Simulation summary

Ga-Zn-O in the amorphous phase (Ga:Zn at. ratio 2:1), O atom (neighbours Ga at 1.92 Å (which has 4 O), Zn at 1.95 Å (3 O), Zn at 2.00 Å (4 O), Ga at 2.12 Å (5 O); 2.38 Å from the defect) at an O vacancy holding two H (charge 0; as two H on metals; the missing O was bonded to 2 Ga and 1 Zn; nearest metals Ga at 2.0 Å, Zn at 2.0 Å, Ga at 2.3 Å, Ga at 3.2 Å and Ga at 3.2 Å) | r2SCAN meta-GGA (remark: such values missed their lab check; a learned potential made the glass; the sign means little, as η is near 1) | NQCC C_Q for ¹⁷O 2.42 MHz | EFG tensor asymmetry 0.96
amorphous multicomponent oxide with In, Ga and Zn cations in a mole ratio of 3:2:1, O atom (bonded to 2 In and 1 Ga; to 3 In and 1 Ga without the defect; 3.80 Å from the defect) at interstitial H (charge +1; as a hydroxyl; nearest metals In at 2.5 Å, In at 2.5 Å, In at 2.6 Å, In at 3.1 Å and Ga at 3.3 Å) | LAK on r²SCAN geometries (remark: such values missed their lab check; a learned potential made the glass) | NQCC C_Q for ¹⁷O 2.54 MHz
In-Zn-O in the amorphous phase (In:Zn at. ratio 2:1), O atom (bonded to 1 In and 3 Zn; 3.56 Å from the defect) at interstitial H (charge -1; as H on metal; nearest metals Zn at 1.7 Å, In at 1.9 Å, Zn at 2.8 Å, Zn at 3.0 Å and Zn at 3.4 Å) | LAK on r²SCAN geometries (remark: such values missed their lab check; a learned potential made the glass; usually not the lowest form at this charge; includes a lasting rearrangement of the glass) | NQCC C_Q for ¹⁷O 3.12 MHz
Ga-Zn-O in the amorphous phase (Ga:Zn at. ratio 5:1), O atom (bonded to 2 Ga and 1 Zn at 1.78 to 2.32 Å), quenched, defect-free, sample ID 5 | r²SCAN with semicore states (remark: such values missed their lab check; a learned potential made the glass) | NQCC C_Q for ¹⁷O 5.33 MHz
In-Zn-O in the amorphous phase (In:Zn at. ratio 1:3), O atom (bonded to 1 In and 3 Zn; 3.63 Å from the defect) at an O vacancy (charge 0; the missing O was bonded to 2 In and 1 Zn; nearest metals In at 2.0 Å, In at 2.1 Å, Zn at 2.6 Å, Zn at 2.8 Å and Zn at 3.4 Å) | LAK on r²SCAN geometries (remark: such values missed their lab check; a learned potential made the glass; it may ionize in a larger cell; the sign means little, as η is near 1) | NQCC C_Q for ¹⁷O -2.49 MHz
In-Zn-O in the amorphous phase (In:Zn at. ratio 1:1), O atom (bonded to 2 In and 2 Zn at 2.01 to 2.19 Å), quenched, defect-free, sample ID 7 | r²SCAN with semicore states (remark: such values missed their lab check; a learned potential made the glass) | NQCC C_Q for ¹⁷O 1.70 MHz
amorphous Ga-Zn oxide (Ga:Zn = 1:1), O atom (bonded to 2 Ga and 1 Zn at 1.86 to 1.96 Å), defect-free, quenched sample 7 | LAK on r²SCAN geometries (remark: such values missed their lab check; a learned potential made the glass) | NQCC C_Q for ¹⁷O 4.97 MHz
Ga-Zn-O in the amorphous phase (Ga:Zn at. ratio 1:5), O atom (neighbours Zn at 1.92 Å (which has 4 O), Zn at 1.95 Å (4 O), Zn at 2.05 Å (3 O), Zn at 2.05 Å (4 O); 3.59 Å from the defect) at an O vacancy holding one H (charge -1; as H on metal; the missing O was bonded to 4 Zn; nearest metals Zn at 1.9 Å, Zn at 2.0 Å, Zn at 2.1 Å, Zn at 2.2 Å and Zn at 3.4 Å) | HSE06 on r²SCAN geometries (remark: such values missed their lab check; a learned potential made the glass; it may ionize in a larger cell; metals trap two of the electrons, and in HSE06 such forms are almost never as stable as charge +1) | NQCC C_Q for ¹⁷O -2.78 MHz | EFG tensor asymmetry 0.61
amorphous multicomponent oxide with In, Ga and Zn cations in a mole ratio of 2:3:1, O atom (bonded to 2 Ga and 1 Zn; 1.99 Å from the defect) at interstitial H (charge -1; as a hydroxyl; nearest metals Zn at 2.3 Å, Zn at 2.4 Å, Ga at 2.5 Å, Ga at 2.6 Å and Zn at 2.7 Å) | LAK on r²SCAN geometries (remark: such values missed their lab check; a learned potential made the glass; metals trap two of the electrons, and in HSE06 such forms are almost never as stable as charge +1) | NQCC C_Q for ¹⁷O 5.37 MHz
amorphous multicomponent oxide with In, Ga and Zn cations in a mole ratio of 4:1:1, O atom (bonded to 2 In, 1 Ga and 1 Zn; 3.99 Å from the defect) at interstitial H (charge -1; as a hydroxyl; nearest metals Zn at 2.5 Å, In at 2.5 Å, In at 2.7 Å, In at 2.8 Å and In at 3.0 Å) | LAK on r²SCAN geometries (remark: such values missed their lab check; a learned potential made the glass; metals trap two of the electrons, and in HSE06 such forms are almost never as stable as charge +1; includes a lasting rearrangement of the glass) | NQCC C_Q for ¹⁷O -2.19 MHz
amorphous Ga2O3, O atom (bonded to 3 Ga; 3.02 Å from the defect) at interstitial H (charge -1; as H on metal; nearest metals Ga at 1.6 Å, Ga at 1.8 Å, Ga at 3.3 Å, Ga at 3.3 Å and Ga at 3.4 Å) | HSE06 on r²SCAN geometries (remark: such values missed their lab check; a learned potential made the glass; usually not the lowest form at this charge) | NQCC C_Q for ¹⁷O 5.77 MHz
In-Zn-O in the amorphous phase (In:Zn at. ratio 1:5), O atom (bonded to 1 In and 3 Zn; 3.58 Å from the defect) at interstitial H (charge +1; as a hydroxyl; nearest metals Zn at 2.2 Å, Zn at 2.3 Å, Zn at 2.4 Å, Zn at 2.5 Å and Zn at 2.6 Å) | HSE06 on r²SCAN geometries (remark: such values missed their lab check; a learned potential made the glass) | NQCC C_Q for ¹⁷O -3.06 MHz